Calculated properties

When one impact of a neutral 25 eV Ar atom on (0001) surface of β-Si3N4 bearing 6.0 OH and 6.0 NH per nm² (incident along the normal, on a line that passes 1.51 Å from H 1.1 Å above the top and 0.44 Å from H 0.5 Å above the top, slab at 0 K) is calculated with r²SCAN molecular dynamics (remark: one trajectory, not a mean), the kinetic energy of the atoms remaining in or on the target in the last MD frame (277 fs) is 4.25 eV, the ΔPE at the last time step (277 fs) is 5.17 eV and the energy dissipated by the damping representing the surrounding solid by the end of the 277 fs run is 11.39 eV.
When one impact of a neutral 35 eV Ar atom on clean (110) surface of tungsten (incident along the normal, aimed at a point 0.1 Å from the middle of the widest gap between the top atoms, on a line that passes 1.57 Å from W at the top and 1.73 Å from W at the top, slab at 0 K) is calculated with r²SCAN molecular dynamics (remark: one trajectory, not a mean), the kinetic energy of the atoms remaining in or on the target in the last MD frame (703 fs) is 6.22 eV, the ΔPE at the last time step (703 fs) is 6.73 eV and the energy dissipated by the damping representing the surrounding solid by the end of the 703 fs run is 15.73 eV.
We ran r²SCAN molecular dynamics on one impact of a neutral 25 eV F atom on Si(100)-(2×1) with Cl-saturated dimers (1 Cl on each dimer Si) (incident along the normal, aimed at a point 0.1 Å from the highest Si atom, on a line that passes 0.75 Å from Cl 1.9 Å above the top and 0.10 Å from Si at the top, slab at 0 K) (remark: one trajectory, not a mean) and found that its kinetic energy of the atoms remaining in or on the target in the last MD frame (387 fs) is 5.86 eV, its ΔPE at the last time step (387 fs) is 9.58 eV and its energy dissipated by the damping representing the surrounding solid by the end of the 387 fs run is 5.43 eV.
We ran r²SCAN molecular dynamics on one impact of a neutral 15 eV Ar atom on ML WSe2 (incident along the normal, aimed at a point 0.1 Å from the highest W atom, on a line that passes 1.84 Å from Se at the top and 1.87 Å from Se at the top, slab at 0 K) (remark: one trajectory, not a mean) and found that its kinetic energy of the atoms remaining in or on the target in the last MD frame (266 fs) is 2.87 eV, its ΔPE at the last time step (266 fs) is 6.78 eV and its energy dissipated by the damping representing the surrounding solid by the end of the 266 fs run is 0.25 eV.
We ran r²SCAN molecular dynamics on one impact of a neutral 25 eV Xe atom on restructured form of amorphous SiO2 with F (incident along the normal, aimed at a point 0.1 Å from the highest Si atom, on a line that passes 0.89 Å from F 0.8 Å above the top and 0.10 Å from Si 0.4 Å below the top, slab at 0 K) (remark: the total energy wasn't well conserved; one trajectory, not a mean; a learned potential made the glass) and found that its kinetic energy of the atoms remaining in or on the target in the last MD frame (572 fs) is 4.73 eV, its ΔPE at the last time step (572 fs) is 8.50 eV and its energy dissipated by the damping representing the surrounding solid by the end of the 572 fs run is 12.15 eV.